DFT results

Q: What does HISS give for an As dangling bond (backed by one Al, one Ga and one In) with added F near the interface of Al2O3 on As-terminated In0.5Ga0.5As(001) (1.1 Å into the In0.5Ga0.5As from interface 1, the upper As-terminated (001) face of In0.5Ga0.5As against Al2O3) (remark: one site in one model; shallow levels aren't counted; a lower structure may be missing; the passivant doesn't stay bonded at the defect; the defect moves or rebonds away from this site)?
A: The q (E_VBM ≤ EF ≤ E_CBM, In0.5Ga0.5As) is 0.00 e.